An In atom (bonded to 5 O; 3.78 Å from the defect) at an O vacancy holding one H (charge +1; as H on metal; the missing O was bonded to 4 In and 1 Zn; nearest metals Zn at 1.9 Å, In at 2.4 Å, In at 2.6 Å, In at 2.8 Å and In at 2.8 Å) in a-In-Zn-O (cation ratio In:Zn = 5:1) was studied in HSE06 on r2SCAN geometries (remark: such values missed their lab check, which had only other elements; a learned potential made the glass; the sign means little, as η is near 1), where its ¹¹⁵In nuclear quadrupole coupling constant (C_Q) equals -314 MHz. Within transition-state theory on rev-vdW-DF2//r2SCAN+rVV10, the reaction [C2H3O2]* + Hf(NMe2)4 → NMe2* + [C2H3O2]Hf(NMe2)3* (Hf(NMe2)4 = tetrakis(dimethylamido)hafnium) at a full inhibitor layer of acetic acid (bound by AcOH → C2H3O2* + ½ H2; 7.4 per nm²), less one molecule per cell, on clean W(110) (1.48 nm² surface unit cell, gas-phase pressure of 10 Pa) (remark: not checked against measurements; from a constrained structure, not a true saddle; the final products' energy is unknown; with estimated vibrations) is found to have a log10 of the net rate per site in s⁻¹ at 150 °C, ignoring competing reactions of -65.4, a log10 of the net rate per site in s⁻¹ at 250 °C, ignoring competing reactions of -54.2 and a log10 of the net rate per site in s⁻¹ at 350 °C, ignoring competing reactions of -46.5.